A (001) thin film of tantalum disilicide (ca. 8 Å thick) was studied in PBE+SOC (remark: doubtful), where its density of states at the Fermi level equals 0.377 states/eV per atom.

Within DFT-PBEsol, the (111) surface of Rh in Fm-3m (8.7 Å film) is found to have a density of states at the Fermi level of 1.407 states/eV per atom.

the WC-type molybdenum mononitride (11-20) surface in No. 187 (8.6 Å slab) was studied in DFT-PBE (remark: doubtful), where its density of states at the Fermi level equals 0.600 states/eV per atom.

the RuCuAl<sub>2</sub> (1 1 0) surface in No. 123 (10.7 Å slab) was studied in PBEsol+SOC (remark: doubtful), where its density of states at the Fermi level equals 0.361 states/eV per atom.

Within DFT (LDA), a free-standing 2D crystal of stage-2 lithiated graphite (LiC<sub>12</sub>) (thickness 1 layer) is found to have a density of states at the Fermi level of 0.190 states/eV per atom.

Within DFT-PBE, a (001) thin film of cobalt monosilicide (t ≈ 9 Å, outermost Co atoms replaced with Ni) (remark: doubtful) is found to have a density of states at the Fermi level of 0.373 states/eV per atom.

the ordered Ta<sub>0.5</sub>Nb<sub>0.5</sub>Se<sub>4</sub> (1 1 0) surface in No. 89 (16.7 Å slab) was studied in r2SCAN+D3(BJ)-ATM, where its density of states at the Fermi level equals 0.295 states/eV per atom.

Within DFT-PBE, the ScNbC<sub>2</sub> (11-20) surface in No. 166 (4.8 Å slab) is found to have a density of states at the Fermi level of 0.536 states/eV per atom.

A free-standing 2D crystal of ordered Zr<sub>0.5</sub>Ti<sub>0.5</sub>Se<sub>2</sub> in No. 10 (N = 3 layers) was studied in vdW-DF-C09, where its density of states at the Fermi level equals 0.143 states/eV per atom.

ScTaRu<sub>2</sub> in No. 225 was studied in DFT-PBE, where its density of states at the Fermi level equals 0.113 states/eV per atom.

Within DFT-PBE, the Ta<sub>5</sub>Nb (1 0 0) surface in No. 10 (5.7 Å slab) (remark: doubtful) is found to have a density of states at the Fermi level of 1.111 states/eV per atom.

the YAl<sub>2</sub>Si<sub>2</sub> (11-20) surface in No. 164 (10.4 Å slab) was studied in WC, where its density of states at the Fermi level equals 0.285 states/eV per atom.

Within DFT-PBE, CaZrSi2 in Amm2 is found to have a density of states at the Fermi level of 0.469 states/eV per atom, a Fermi-surface average of v<sub>F</sub> of 4.139 10⁵ m/s, a Voigt–Reuss–Hill shear modulus of 61.40 GPa, a Young's modulus (Voigt–Reuss–Hill average) of 149.2 GPa, an isotropic Poisson ratio (VRH) of 0.215 and a longitudinal sound speed in the polycrystalline material of 6.606 km/s.

Within DFT-PBE, PtNiGeSi in Pmc21 is found to have a density of states at the Fermi level of 0.268 states/eV per atom, a Voigt–Reuss–Hill shear modulus of 68.70 GPa and a Young's modulus (Voigt–Reuss–Hill average) of 179.6 GPa.

Within r2SCAN+SOC, the ZrNb<sub>2</sub> (0 1 0) surface in No. 69 (14.8 Å slab) is found to have a density of states at the Fermi level of 1.498 states/eV per atom.

Within SCC-DFTB (tight binding), the AgSi<sub>4</sub> (1 0 0) surface in No. 69 (7.4 Å slab) is found to have a density of states at the Fermi level of 0.275 states/eV per atom.

B1 niobium monocarbide was studied in DFT (LDA), where its density of states at the Fermi level equals 0.374 states/eV per atom and its Fermi-surface average of v<sub>F</sub> equals 7.958 10⁵ m/s.

The (11-20) surface of Si2CGe in R3m (5.2 Å film) was studied in DFT (r2SCAN), where its density of states at the Fermi level equals 0.348 states/eV per atom.

the ordered PtGe<sub>0.5</sub>Si<sub>0.5</sub> (0 1 0) surface in No. 11 (7.3 Å slab) was studied in DFT (r2SCAN) (remark: doubtful), where its density of states at the Fermi level equals 0.328 states/eV per atom.

A (11-20) thin film of NbSiC<sub>2</sub> (ca. 8 Å thick) was studied in DFT-PBEsol, where its density of states at the Fermi level equals 0.260 states/eV per atom.

Within SCC-DFTB (tight binding), 3C-elemental silver is found to have a density of states at the Fermi level of 0.340 states/eV per atom and a Fermi-surface average of v<sub>F</sub> of 11.64 10⁵ m/s.

the MgTiAgTl (1 1 0) surface in No. 216 (9.6 Å slab) was studied in DFT-PBE (remark: doubtful), where its density of states at the Fermi level equals 0.779 states/eV per atom.

CdI2-type platinum diselenide was studied in optB88-vdW, where its density of states at the Fermi level equals 0.281 states/eV per atom and its Fermi-surface average of v<sub>F</sub> equals 4.049 10⁵ m/s.

The (010) surface of NbW2Mo2 in Fmmm (4.5 Å film) was studied in DFT-PBE, where its density of states at the Fermi level equals 0.809 states/eV per atom.

Within WC, the ordered Cs<sub>0.2</sub>K<sub>0.8</sub> (0 1 0) surface in No. 12 (7.4 Å slab) is found to have a density of states at the Fermi level of 0.614 states/eV per atom.

Within WC, the ordered Ga<sub>0.125</sub>Al<sub>0.875</sub> (11-20) surface in No. 166 (4.1 Å slab) is found to have a density of states at the Fermi level of 0.433 states/eV per atom.

nickel monosilicide in No. 59 was studied in PW91, where its density of states at the Fermi level equals 0.274 states/eV per atom and its Fermi-surface average of v<sub>F</sub> equals 5.934 10⁵ m/s.

the δ′-dititanium nitride (1 0 1) surface (11.2 Å slab) was studied in DFT-PBE, where its density of states at the Fermi level equals 0.805 states/eV per atom.

the TiCrSe<sub>2</sub> (11-20) surface in No. 164 (7.1 Å slab) was studied in DFT-PBEsol, where its density of states at the Fermi level equals 0.530 states/eV per atom, its DOS spin polarization near E<sub>F</sub> equals -16.39 % and its highest spin moment of any atom equals 3.313 Bohr magnetons.

the ordered NiGe<sub>0.5</sub>Si<sub>0.5</sub> (0 1 0) surface in No. 26 (16.9 Å slab) was studied in DFT-PBEsol, where its density of states at the Fermi level equals 0.461 states/eV per atom.

the CoNiB<sub>2</sub> (1 0 0) surface in No. 31 (4.5 Å slab) was studied in DFT-PBEsol, where its density of states at the Fermi level equals 0.708 states/eV per atom.

A free-standing 2D crystal of SnCuO<sub>2</sub> in No. 8 (thickness 1 layer) was studied in DFT (LDA), where its density of states at the Fermi level equals 0.278 states/eV per atom.